DFT results

PBEsol gives Si: the Si(001) surface with 1 Cl, 1 Ge and 3 H added, structure 71a776 an energy from the start of -2.88 eV.
PBEsol gives HfO2: polar orthorhombic HfO2 with 1 Al and 3 H added, and 1 Hf removed, structure b2d27c an energy from the start of -0.89 eV.